Calculated properties

When a Si atom (bonded to 1 H at 1.49 Å, 1 O at 1.64 Å and 2 Si at 2.32 to 2.47 Å; bonded to the added H; 1.5 Å into the Si from the interface) at interstitial H (charge 0; spin moment 1 μB; 1.9 Å into the Si from the interface) in a stack of SiO2/Si(001) (model 2) is calculated with HSE06 ΔSCF (remark: atoms' shifts narrowly missed their lab check; one small model of the interface; the mean of any spin-split line; the frozen core made Si's shifts 12% too large in test molecules), the core-level Si 2p binding-energy shift (relative to the mean line inside the Si without the defect) is 1.09 eV.